[rev-vdW-DF2] elementary step SiCl3* → SiCl2* + Cl* on the Si-terminated (210) surface of HfSi (cell with b < c < a): Si-Cl bond length in the transition state (breaking bond) = 2.87 Å, absolute value of the transition-state imaginary frequency, frozen slab = 86 1/cm, Q_ads^TS (Bader, net) = -0.94 e, ZPE correction to the forward barrier = -0.01 eV